amorphous In-Ga-Zn-O (In:Ga:Zn = 2:3:1), O atom (neighbours Ga at 1.95 Å (which has 5 O), In at 2.17 Å (4 O), In at 2.26 Å (5 O), In at 2.34 Å (6 O); 2.74 Å from the defect) at an O vacancy holding one H (charge 0; as H on metal; the missing O was bonded to 2 In and 2 Ga; nearest metals Ga at 2.0 Å, In at 2.1 Å, Ga at 2.2 Å, In at 2.2 Å and Zn at 3.4 Å)
functional: HSE06 on r2SCAN geometries
remark: a learned potential made the glass; it may ionize in a larger cell; this form is never the stable one in HSE06
s-orbital spin population in the atom's PAW sphere: 0.008 electrons
spin-up minus spin-down p occupancy of the atom's PAW sphere: 0.056 electrons

gas-phase reaction Hf(CH3O)4 + CH3SH → Hf(CH3O)3(CH3S) + CH3OH
functional: transition-state theory with Eckart tunneling on PBE0-D3(BJ)//ωB97X-D3(BJ)
remark: the same calculation in ωB97M-V missed its lab check on rates
log₁₀[k_∞(100 °C)/(cm³ molec⁻¹ s⁻¹)]: -15.5
log₁₀[k_∞(200 °C)/(cm³ molec⁻¹ s⁻¹)]: -15.2
log₁₀[k_∞(300 °C)/(cm³ molec⁻¹ s⁻¹)]: -14.9
log₁₀[k_∞(400 °C)/(cm³ molec⁻¹ s⁻¹)]: -14.7

pristine GaN(10-10), ordered monolayer of the carboxylic acid C8H8O2 (R-COOH → RCOO* + H*, R = benzyl, H* on a surface anion), 4.06 molecules per nm², 2 per cell
functional: rev-vdW-DF2
remark: this kind of calculation missed its lab check
monolayer height, measured from the uncoated surface's highest atom to the molecules' highest atom with H omitted: 6.9 Å

Ta (space group P4_2/mnm), chromium interstitial defect (Cr_i)
functional: DFT (r2SCAN)
remark: not checked against measurements
E_sol(Cr) vs. bulk Cr: 2.75 eV

the gas-phase protolysis SiHCl2OH + H2O → SiCl2(OH)2 + H2
functional: ωB97M-V//ωB97X-D3(BJ)
Eckart-barrier tunneling enhancement factor at the highest saddle point at 100 °C: 4.2
Eckart-barrier tunneling enhancement factor at the highest saddle point at 200 °C: 2.2
Eckart-barrier tunneling enhancement factor at the highest saddle point at 300 °C: 1.7
Eckart-barrier tunneling enhancement factor at the highest saddle point at 400 °C: 1.4

amorphous ternary oxide containing indium and gallium in a mole ratio of 2 to 1, Ga atom (neighbours O at 1.85, 1.90 and 1.98 Å; H at 1.57 Å; nearest metal Ga at 3.10 Å; 1.57 Å from the defect) at interstitial H (charge -1; as H on metal; nearest metals Ga at 1.6 Å, In at 2.5 Å, In at 2.8 Å, In at 3.0 Å and Ga at 3.2 Å)
functional: HSE06 ΔSCF on r2SCAN geometries
remark: not checked against measurements; a learned potential made the glass; usually not the lowest form at this charge; without the cell's charged background, about 0.2 eV higher per unit of positive charge
Ga 2p binding energy relative to the average for gallium in the defect-free film: -0.36 eV

single Na atom adsorbed on Pd(111)
functional: transition-state theory on PBEsol
remark: the same calculation in r2SCAN+rVV10 missed its lab check on barriers; only a scale, as the barrier is under 3 kT
jump rate per path along the easiest diffusion direction at 25 °C: 6.2e+11 s⁻¹
jump rate per path along the easiest diffusion direction at 100 °C: 7.1e+11 s⁻¹
jump rate per path along the easiest diffusion direction at 250 °C: 8.5e+11 s⁻¹
jump rate per path along the easiest diffusion direction at 400 °C: 9.3e+11 s⁻¹

amorphous In-Ga-Zn-O (In:Ga:Zn = 3:1:1), O atom (bonded to 3 In and 1 Zn; 3.28 Å from the defect) at interstitial H (charge -1; as H on metal; nearest metals Zn at 1.6 Å, In at 1.9 Å, In at 2.3 Å, Zn at 3.0 Å and Zn at 3.5 Å)
functional: HSE06 on r2SCAN geometries
remark: such values missed their lab check; a learned potential made the glass; usually not the lowest form at this charge
¹⁷O quadrupole coupling C_Q (eQV_zz/h): 2.72 MHz

monoclinic ZrO2, strontium–chlorine complex (Sr_Zr–Cl_O), in its lowest form at each charge
functional: DFT (r2SCAN)
remark: not checked against measurements
lowest eigenvalue of the elastic dipole tensor in charge state -1, with the Fermi level at the VBM (positive for lattice expansion): 8.9 eV
middle eigenvalue of the elastic dipole tensor, charge state -1, E_F at the valence band maximum (positive for lattice expansion): 22.9 eV
largest eigenvalue of the defect force-dipole tensor at charge -1, with the Fermi level at the valence band edge (positive when the defect expands the lattice): 37.5 eV

zinc blende ZnS doped with 4.17% Mg on the cation sites, stress-free, one quasi-random Zn46Mg2S48 cell
functional: HSE06 on r2SCAN+rVV10 geometries
remark: not checked against measurements
energy relative to the wurtzite phase: -2.5 meV per formula unit

a free-standing (001) film of 6 cation layers cut from monoclinic (P21/c) Hf0.5Zr0.5O2, Hf and Zr in alternate planes, 2×1 cell, bare, doped with 1 Si for Hf per 53 Å² cell, dopants in the second cation layer at the face with the lower vacuum level before doping
functional: r2SCAN on r2SCAN+rVV10 geometries
remark: the same calculation in r2SCAN+rVV10 missed its lab check
Si segregation energy relative to the slab centre (negative if favourable): 0.031 eV per Si

amorphous-phase SiO2, θ(F) = 4.1 nm⁻², ligand transfer F* + In(CH3)3 → CH3* + InF(CH3)2, which hands CH3 to a top Si atom (originally bonded to 3 O and 1 F), 1.45 nm² cell
functional: ωB97M-V//r2SCAN+rVV10 with a CCSD(T) cluster correction
remark: r2SCAN+rVV10 missed its lab check on barriers; one patch of a glass that a learned potential made; the surface is metastable, as it has a lower form
intrinsic barrier from the adsorbed state: 1.48 eV
relative energy of the transition state, with the separated reactants as zero: 0.78 eV
activation energy of the reverse reaction, measured from the adsorbed products: 1.27 eV
overall barrier including desorption (largest rise from any state to a later one): 1.48 eV